TiTaOs₂ (space group P4/mmm) by GGA-PBE → energy of formation -0.5 eV/atom
Cs₂AgPdCl₅ (space group P4/mmm) by r²SCAN → shear modulus 10 GPa, Young's modulus 27 GPa